Compound & Space group & System & Functional & Result \\
\hline
AuSbF$_6$ & P$\bar{1}$ & - & r2SCAN & Au-site V$_{zz}$ -10.3 ×10²¹ V/m²; asymmetry parameter of the electric field gradient at Au 0.85; magnitude of the Au quadrupole coupling constant 136 MHz; highest Au NQR frequency 75.5 MHz \\
Fe-Rh-Pt compound Fe$_3$Rh$_2$Pt$_3$ & Immm & - & r2SCAN & asymmetry parameter of the electric field gradient at Rh 0.17 \\
Co-Pt-Zn compound CoPt$_2$Zn & Cmmm & - & r2SCAN+SOC & orbital contribution to the Co magnetic moment with spins oriented along the c axis 0.045 μ_B \\
Sr$_2$GaTaO$_6$ (strontium gallium tantalum oxide) & I4/m & N-for-O substitution (NO), site 4e, (x, y, z) = (0, 0, 0.25), μ limit with the lowest defect E$_{form}$ & r2SCAN with HSE06 band edges & E$_{form}$ at the VBM (q = +2) -0.44 eV \\